Computed values

Calculations on a neutral vacant Ni site (VNi) in NiRhP (space group P4/nmm, No. 129) (Ni-rich) with r2SCAN meta-GGA yield a defect formation energy without geometry optimisation of 0.84 eV and a total magnetic moment change ΔM of 0.0 μB. With r2SCAN meta-GGA, we obtain for a neutral vacant Ba site (VBa) in cubic perovskite BaZrO$_3$ (Ba-rich) a defect formation energy without geometry optimisation of 10.43 eV and a total magnetic moment change ΔM of 1.9 μB. Calculations on a neutral vacant Pd site (VPd) in Pd$_{13}$Te$_3$ (space group Fd$\bar{3}$m, No. 227) (site 8a at 0.12 0.12 0.12, Pd-rich) with r2SCAN meta-GGA yield a defect formation energy without geometry optimisation of 0.35 eV and a total magnetic moment change ΔM of 0.0 μB. Calculations on a neutral vacant Rh site (VRh) in RhPSe (space group P2$_1$3, No. 198) (Rh-rich) with r2SCAN meta-GGA yield a defect formation energy without geometry optimisation of 5.24 eV and a total magnetic moment change ΔM of 1 μB. With r2SCAN meta-GGA, we obtain for a neutral vacant Nb site (VNb) in A15 Nb$_3$Ir (Nb-rich) a defect formation energy without geometry optimisation of 3.46 eV and a total magnetic moment change ΔM of 0.0 μB. With r2SCAN meta-GGA, we obtain for a neutral vacant Mo site (VMo) in MoAl$_{12}$ (space group Im$\bar{3}$, No. 204) (Mo-rich) a defect formation energy without geometry optimisation of 2.73 eV and a total magnetic moment change ΔM of 0.0 μB. Calculations on a neutral vacant Ni site (VNi) in NiPdAs (space group P$\bar{6}$2m, No. 189) (Ni-rich) with r2SCAN meta-GGA yield a defect formation energy without geometry optimisation of 0.45 eV and a total magnetic moment change ΔM of 0.0 μB. Calculations on a neutral vacant F site (VF) in Sr$_2$Ti$_2$Sb$_2$OF$_2$ (space group I4/mmm, No. 139) (F-rich) with r2SCAN meta-GGA yield a defect formation energy without geometry optimisation of 6.61 eV and a total magnetic moment change ΔM of 0.2 μB. Calculations on a neutral Mn vacancy in Mn2HfS4 (space group P4122) (site 4c at 0.25 0.25 0.38, Mn-rich) with r2SCAN meta-GGA yield a defect formation energy without geometry optimisation of 3.02 eV and a total magnetic moment change ΔM of 3 μB. With r2SCAN meta-GGA, we obtain for a neutral vacant Ti site (VTi) in TiCuSi (space group Pnma, No. 62) (Ti-rich) a defect formation energy without geometry optimisation of 3.08 eV and a total magnetic moment change ΔM of 0.0 μB. With r2SCAN meta-GGA, we obtain for a neutral vacant Zn site (VZn) in clinopyroxene ZnSiO$_3$ (site 4e at 0 0.77 0.25, Zn-rich) a defect formation energy without geometry optimisation of 7.28 eV and a total magnetic moment change ΔM of 2 μB. With r2SCAN meta-GGA, we obtain for a neutral vacant Y site (VY) in B2 YCd (space group Pm$\bar{3}$m, No. 221) (Y-rich) a defect formation energy without geometry optimisation of 2.08 eV. With r2SCAN meta-GGA, we obtain for a neutral vacant Mg site (VMg) in B2 YMg (Mg-rich) a defect formation energy without geometry optimisation of 1.67 eV. Calculations on a neutral vacant Sc site (VSc) in AuCu3-type ScIn$_3$ (space group Pm$\bar{3}$m, No. 221) (Sc-rich) with r2SCAN meta-GGA yield a defect formation energy without geometry optimisation of 1.70 eV and a total magnetic moment change ΔM of 0.0 μB. Calculations on a neutral vacant Ga site (VGa) in Co$_2$RuGa$_3$ (space group P4/mmm, No. 123) (site 2h at 0.5 0.5 0.17, Ga-rich) with r2SCAN meta-GGA (remark: ends as Co on Ga's site beside a vacancy of Co) yield a defect formation energy without geometry optimisation of 2.84 eV and a total magnetic moment change ΔM of 3 μB. With r2SCAN meta-GGA, we obtain for a neutral vacant Mg site (VMg) in Mg$_4$P$_6$N$_{12}$S (space group I$\bar{4}$3m, No. 217) (Mg-rich) a defect formation energy without geometry optimisation of 8.33 eV.